Computed values

* CuZrF6 (No. 12), (001) facet, 12.4 Å thin film: HSE06 ionization energy 10.29 eV
* MgPbS2 (No. 166), (11-20) facet, 3.9 Å thin film: r2SCAN ionization energy 5.59 eV
* Ag3PTe4 (No. 31), (100) facet, 17.3 Å thin film: HSE06 ionization energy 4.92 eV
* KCrO2 (No. 194), (11-20) facet, 7.6 Å thin film: PBEsol (remark: not the ground state) ionization energy 1.55 eV
* α-Ga2O3 (R-3c), (0001) surface, 9.0 Å film: r2SCAN ionization energy 7.03 eV
* AsSe2 (No. 12), two-dimensional (2D) nanosheet, 5-layer-thick film: PBEsol+D3 ionization energy 4.97 eV
* Cu2MoSe4, W atom occupying a Mo lattice site in a sheet, on 1 of 4 sublattice sites: LDA ionization energy 5.44 eV
* GaAl2PSb2 (Cm), (010) surface, 8.4 Å film: r²SCAN+D3(BJ)-ATM ionization energy 5.24 eV
* HfTiS2Se2 (C2/m), sheet, 4 layers: HSE06+D3 ionization energy 6.02 eV
* SnHgS2 (No. 164), (10-10) facet, 12.6 Å thin film: HSE06 ionization energy 5.50 eV
* InAlTe3 (No. 9), (010) facet, 19.3 Å thin film: PBEsol+D3(BJ) ionization energy 4.87 eV
* MgLa2HfO6 (R-3), (11-20) surface, 11.4 Å film: BEEF-vdW ionization energy 6.11 eV
* Mg2CdHgTe4 (No. 156), (11-20) facet, 6.9 Å thin film: vdW-DF2 ionization energy 5.50 eV
* NaGaO2 (No. 33), (010) facet, 7.2 Å thin film: PBEsol ionization energy 5.84 eV
* MgCdHg3Te5 (No. 44), (010) facet, 6.9 Å thin film: HSE06 ionization energy 5.40 eV
* Ag2CdSiS3Te (Cm), (010) surface, 3.9 Å film: PBEsol ionization energy 5.48 eV
* YAuO2 (No. 194), (10-10) facet, 6.1 Å thin film: HSE06@PBE ionization energy 6.14 eV
* KGaH2 (No. 63), (001) facet, 18.0 Å thin film: WC ionization energy 2.70 eV
* Pb7S5Se2 (P-1), (110) surface, 8.2 Å film: HSE06 ionization energy 5.08 eV
* Pb3CdSeTe3 (No. 8), (010) facet, 4.4 Å thin film: r2SCAN ionization energy 5.13 eV
* RbLiRuF6 (P312), (11-20) surface, 5.3 Å film: PBEsol (remark: doubtful) ionization energy 6.61 eV
* Ag2S (No. 19), (100) facet, 8.8 Å thin film: HISS ionization energy 6.36 eV
* Ca2MgO3 (No. 71), (001) facet, 4.9 Å thin film: rMS-RPBEl ionization energy 2.80 eV
* BaTiV2O8 (No. 12), (110) facet, 4.7 Å thin film: PBEsol ionization energy 7.58 eV
* BaHfS3 (No. 62), (001) facet, 6.9 Å thin film: SG4 (remark: doubtful: the cells may differ in a second way, such as a distortion that only some of them made, so their differences needn't come from the stated change) ionization energy 5.86 eV
* NaAuC2 (P4/mmm), (110) surface, 10.5 Å film: LDA ionization energy 5.65 eV
* SrCa5S6 (C2/m), (010) surface, 18.1 Å film: r2SCAN ionization energy 4.65 eV
* Pt3S2Te2Se2, two-dimensional (2D) nanosheet: AM05 ionization energy 5.17 eV
* Ge2Si (No. 141), (101) facet, 3.9 Å film with H-terminated surfaces: PBEsol ionization energy 4.93 eV
* PbO (No. 186), two-dimensional (2D) nanosheet, 4-layer-thick film: r2SCAN (remark: doubtful) ionization energy 4.24 eV
* zircon-type EuCrO4, (100) facet, 3.6 Å thin film: HSE06 ionization energy 5.06 eV
* Cs3AgF4 (No. 71), (100) facet, 4.0 Å thin film: r2SCAN ionization energy 3.14 eV